TaW4Mo in P-3m1, No. 164
functional: EAM (force field)
K0: 277 GPa

BiSb7P6Se2 in Cm, No. 8
functional: PET-OMat-S (machine-learned potential)
K0: 34 GPa

Zn2HgS3 in Cmc21, No. 36
functional: DFT-PBEsol
K0: 72 GPa

ordered BaZnSe1.5S0.5 in Pm, No. 6
functional: MACE-MPA-0 (machine-learned potential)
K0: 21 GPa

Nb5AlSn2 in I4/mcm
functional: DFT-PBEsol
K0: 169 GPa

Y2PoTe in P4/mmm, No. 123
functional: DFT-PBEsol
K0: 64 GPa

WRuB4 in P-6m2, No. 187
functional: DFT-PBEsol
K0: 318 GPa

Sc5SiSe2S3 in C2/m, No. 12
functional: MACE-MPA-0 (machine-learned potential)
K0: 66 GPa

Ti2CrCo in Fm-3m, No. 225
functional: DFT-PBEsol
K0: 184 GPa

SiC in P42/mnm
functional: PET-OMat-S (machine-learned potential)
K0: 190 GPa
measured: SiC (β, F-43m): bulk modulus 220 GPa

Fe2Co3Ir7 in Cmmm
functional: DFT-PBEsol
K0: 284 GPa

EuFe2Si2 in I4/mmm, No. 139
functional: DFT-PBEsol
remark: doubtful
K0: 117 GPa

Sc5Pd4Zn in P4/mmm, No. 123
functional: DFT-PBEsol
K0: 113 GPa

In3Al2N3P2 in Cm, No. 8
functional: DFT-PBEsol
K0: 111 GPa

La5Zn4Al in P4/mmm, No. 123
functional: PET-OMat-S (machine-learned potential)
K0: 45 GPa

ordered ZrPtSn0.5Si0.5 in R3m, No. 160
functional: DFT-r2SCAN
K0: 154 GPa

Ti5Pd in P2/m, No. 10
functional: PET-OMAD-S (machine-learned potential)
K0: 114 GPa

GeBiTe3 in P-31m, No. 162
functional: rVV10
K0: 26 GPa

LaY3Au2 in P4/mmm
functional: DFT-r2SCAN
K0: 54 GPa

CrMoPt6 in P-6m2
functional: MACE-MPA-0 (machine-learned potential)
K0: 240 GPa

Rb2MgI4 in I4/mmm
functional: DFT-r2SCAN
K0: 14 GPa

ordered V3As0.25P0.75 in Fm-3, No. 202
functional: SevenNet-0 (machine-learned potential)
K0: 180 GPa

HgInPSe in R3m, No. 160
functional: PET-OMat-S (machine-learned potential)
K0: 48 GPa

Ti2Fe in I4/mmm
functional: DFT-PBEsol
K0: 165 GPa